DFT results

DFT-HSE06 run on bixbyite In2O3 [Ia-3], vanadium (V, which isn't a vacancy) on In's site, charge +1, spin 1/2, on the In site with 6 O at a mean 2.19 Å, about C2 symmetry, nucleus: In with 6 O at 2.17 to 2.27 Å, 3.78 Å from the atom with the most spin, mean of 2 alike (remark: rough, as it's sensitive to the k-mesh; the isotropic part lacks core polarization) finished: isotropic ¹¹⁵In hyperfine coupling a = 7.88 MHz, axial ¹¹⁵In hyperfine coupling b (A∥ = a + 2b) = 0.50 MHz
DD-PBE0 on HSE06 geometries run on InP, Si–O defect pair (SiIn–OP), charge +1, spin 1/2, about Cs symmetry, nucleus: In with 3 P at 2.54 to 2.56 Å, with the most spin, mean of 2 alike (remark: this charge is never the stable one; the isotropic part lacks core polarization) finished: isotropic ¹¹⁵In hyperfine coupling a = 859 MHz, axial ¹¹⁵In hyperfine coupling b (A∥ = a + 2b) = 65.3 MHz
DD-PBE0 on HSE06 geometries run on InGaZnO₄ [P2/m], Li–Ga defect pair (LiZn–GaZn), Ga and Zn ordered in rows, charge +1, spin 1/2, about C1 symmetry, nucleus: In with 6 O at 2.15 to 2.26 Å, 3.11 Å from the atom with the most spin (remark: the isotropic part lacks core polarization) finished: isotropic ¹¹⁵In hyperfine coupling a = -15.3 MHz, axial ¹¹⁵In hyperfine coupling b (A∥ = a + 2b) = -0.54 MHz
DD-PBE0 on HSE06 geometries run on monoclinic HfO₂, S–In defect pair (SO–InHf), charge 0, spin 1/2, on the O site with 3 Hf at a mean 2.08 Å, about C1 symmetry, nucleus: In with 5 O at 2.07 to 2.38 Å and 1 S at 2.36 Å, part of the defect, 2.36 Å from the atom with the most spin (remark: this charge is never the stable one; the isotropic part lacks core polarization) finished: isotropic ¹¹⁵In hyperfine coupling a = 54.8 MHz, axial ¹¹⁵In hyperfine coupling b (A∥ = a + 2b) = 9.78 MHz